First-principles data

We ran HSE06 on r2SCAN geometries on an O atom (bonded to 1 In and 2 Ga at 1.81 to 2.25 Å) in amorphous indium gallium oxide with an atomic In:Ga ratio of 1:5 (quenched, defect-free, sample ID 8) (remark: such values missed their lab check; a learned potential made the glass) and found that its quadrupole coupling C_Q of ¹⁷O is 5.55 MHz.
When an O atom (bonded to 4 In; 3.10 Å from the defect) at an O vacancy (charge +2; the missing O was bonded to 3 In; nearest metals In at 2.0 Å, In at 2.3 Å, Zn at 3.3 Å, In at 3.3 Å and In at 3.6 Å) in amorphous indium zinc oxide with an atomic In:Zn ratio of 2:1 is calculated with DFT-r2SCAN (remark: such values missed their lab check; a learned potential made the glass; the structure isn't a minimum in HSE06; includes a lasting rearrangement of the glass), the quadrupole coupling C_Q of ¹⁷O is -2.02 MHz and the field-gradient asymmetry η is 0.78.
We ran DFT-r2SCAN on an O atom (bonded to 3 In at 2.05 to 2.20 Å) in amorphous indium zinc oxide with an atomic In:Zn ratio of 5:1 (quenched, defect-free, sample ID 5) (remark: such values missed their lab check; a learned potential made the glass) and found that its quadrupole coupling C_Q of ¹⁷O is 4.73 MHz and its field-gradient asymmetry η is 0.27.
We ran LAK on r2SCAN geometries on an O atom (of a hydroxyl; neighbours Zn at 2.18 Å (which has 6 O), In at 2.20 Å (3 O), In at 2.28 Å (6 O); H at 1.001 Å; 1.0 Å from the defect) at interstitial H (charge -1; as a hydroxyl; nearest metals Zn at 2.2 Å, In at 2.4 Å, In at 2.6 Å, In at 2.8 Å and Ga at 3.3 Å) in non-crystalline In–Ga–Zn oxide with [In]:[Ga]:[Zn] = 2:3:1 (remark: such values missed their lab check; a learned potential made the glass; metals trap two of the electrons, and in HSE06 such forms are almost never as stable as charge +1) and found that its quadrupole coupling C_Q of ¹⁷O is -4.42 MHz and its field-gradient asymmetry η is 0.61.
When an O atom (bonded to 2 In, 1 Ga and 1 Zn; 2.50 Å from the defect) at an O vacancy (charge +2; the missing O was bonded to 1 In, 1 Ga and 2 Zn; nearest metals Zn at 2.2 Å, Zn at 2.4 Å, Ga at 2.5 Å, In at 2.6 Å and Ga at 3.5 Å) in non-crystalline InGaZnO4 is calculated with DFT-r2SCAN (remark: such values missed their lab check; a learned potential made the glass), the quadrupole coupling C_Q of ¹⁷O is 3.55 MHz and the field-gradient asymmetry η is 0.58.
When an O atom (bonded to 4 Zn; 3.20 Å from the defect) at an O vacancy holding two H (charge +2; as one H on metal and a hydroxyl; the missing O was bonded to 4 Zn; nearest metals Zn at 1.9 Å, Zn at 1.9 Å, Zn at 2.3 Å, Zn at 2.9 Å and Zn at 3.1 Å) in amorphous Ga-Zn oxide (Ga:Zn = 1:5) is calculated with LAK on r2SCAN geometries (remark: such values missed their lab check; a learned potential made the glass), the quadrupole coupling C_Q of ¹⁷O is 1.95 MHz.
When an O atom (bonded to 4 Zn; 3.33 Å from the defect) (the lower in coupling of 2 such) at an O vacancy (charge 0; the missing O was bonded to 1 In and 3 Zn; nearest metals Zn at 1.7 Å, Zn at 1.7 Å, Zn at 1.7 Å, In at 2.5 Å and In at 3.4 Å) in amorphous indium zinc oxide with an atomic In:Zn ratio of 1:5 is calculated with DFT-r2SCAN (remark: such values missed their lab check; a learned potential made the glass), the quadrupole coupling C_Q of ¹⁷O is 0.98 MHz and the field-gradient asymmetry η is 0.47.
We ran DFT-r2SCAN on an O atom (bonded to 3 Ga; 3.52 Å from the defect) at interstitial H (charge +1; as a hydroxyl; nearest metals Ga at 2.3 Å, Ga at 2.4 Å, Ga at 2.7 Å, Ga at 2.9 Å and Ga at 3.0 Å) in amorphous gallium zinc oxide with an atomic Ga:Zn ratio of 5:1 (remark: such values missed their lab check; a learned potential made the glass) and found that its quadrupole coupling C_Q of ¹⁷O is 4.68 MHz and its field-gradient asymmetry η is 0.72.
When an O atom (bonded to 3 Ga at 1.86 to 1.96 Å) in amorphous indium gallium oxide with an atomic In:Ga ratio of 1:2 (quenched, defect-free, sample ID 8) is calculated with HSE06 on r2SCAN geometries (remark: such values missed their lab check; a learned potential made the glass), the quadrupole coupling C_Q of ¹⁷O is 4.17 MHz.
We ran DFT-r2SCAN on an O atom (bonded to 2 In, 1 Ga and 1 Zn; 3.56 Å from the defect) at an O vacancy (charge 0; the missing O was bonded to 3 Ga; nearest metals Ga at 1.5 Å, Ga at 1.7 Å, Ga at 2.5 Å, Ga at 3.3 Å and Ga at 3.5 Å) in non-crystalline In–Ga–Zn oxide with [In]:[Ga]:[Zn] = 1:4:1 (remark: such values missed their lab check; a learned potential made the glass; the sign means little, as η is near 1) and found that its quadrupole coupling C_Q of ¹⁷O is -2.36 MHz and its field-gradient asymmetry η is 0.91.
We ran HSE06 on r2SCAN geometries on an O atom (bonded to 1 In, 1 Ga and 1 Zn at 1.82 to 2.03 Å) in non-crystalline In–Ga–Zn oxide with [In]:[Ga]:[Zn] = 3:2:1 (quenched, defect-free, sample ID 8) (remark: such values missed their lab check; a learned potential made the glass) and found that its quadrupole coupling C_Q of ¹⁷O is 4.40 MHz.
When an O atom (bonded to 2 Ga and 1 Zn; to 2 Ga without the defect; 3.09 Å from the defect) at an O vacancy holding one H (charge -1; as H on metal; the missing O was bonded to 3 Ga; nearest metals Ga at 1.5 Å, Ga at 2.0 Å, Zn at 2.7 Å, Ga at 2.8 Å and Zn at 3.4 Å) in amorphous gallium zinc oxide with an atomic Ga:Zn ratio of 2:1 is calculated with DFT-r2SCAN (remark: such values missed their lab check; a learned potential made the glass; metals trap two of the electrons), the quadrupole coupling C_Q of ¹⁷O is -4.03 MHz and the field-gradient asymmetry η is 0.73.